DFT results

single-layer ZrSe3 contacted by Pt(110) by r2SCAN+rVV10 with HSE06 band edges (remark: the sheet didn't stay whole; this method failed a lab check: a barrier's change between two contacts, against spectra) -> electron barrier 0.342 eV, hole barrier 0.881 eV
film of PrH2(111) [Fm-3m] on CaS(100) [Fm-3m] by r2SCAN+rVV10 (remark: this method failed a lab check: work of separation) -> work of separation 0.563 J/m²
film of CaTiO3(001) [Pnma] on Si3N4(10-10) [P31c] by r2SCAN+rVV10 -> work of separation 3.55 J/m², shortest distance across 1.65 Å, interface dipole -3.39 eV
Ti5Si3/BeTe(001) Schottky contact by r2SCAN meta-GGA -> interface energy 1.01 J/m²
film of Ni(111) [Fm-3m] on MgO(100) [Fm-3m] by r2SCAN+rVV10 -> shortest distance across 2.20 Å, interface dipole 2.06 eV
Mn3Fe3Co2Ni4 [Pmm2] by r2SCAN meta-GGA -> density 7.94 g/cm³, energy above competing phases 47 meV/atom, cohesive energy 4.50 eV/atom, states at Fermi level 0.77 per eV per atom
Ta5CoSi2 [I4/mcm] by r2SCAN meta-GGA -> volume 15.8 Å³/atom
film of CdTe(100) [F-43m] on PbS(100) [Fm-3m] by r2SCAN+rVV10 -> work of separation 0.431 J/m², shortest distance across 2.64 Å, interface dipole 0.865 eV
film of Ti(10-10) [P63/mmc] on AlGaN2(010) [Pmc21] [wurtzite (10-10)], lattice match 2 by r2SCAN+rVV10 (remark: this method failed a lab check: work of separation) -> work of separation 3.40 J/m²
CaSe(100) [Fm-3m]/PbS(100) [Fm-3m] stack by r2SCAN+rVV10 with HSE06 band edges -> valence offset (film less substrate) -0.950 eV, conduction offset (film less substrate) 1.45 eV
Pt2Si(112) [I4/mmm] on KNdS2(10-14) [R-3m] by r2SCAN+rVV10 with HSE06 band edges (remark: this method failed a lab check: a barrier's change between two metals on one substrate; 4f levels left out) -> electron barrier 0.976 eV, hole barrier 2.10 eV
Er2RuIr [P4/mmm], partner: Cu(001) by r2SCAN+rVV10 -> work of adhesion to Cu(001) by r2SCAN+rVV10 3.22 J/m², wetting ratio with Cu(001) by r2SCAN+rVV10 0.79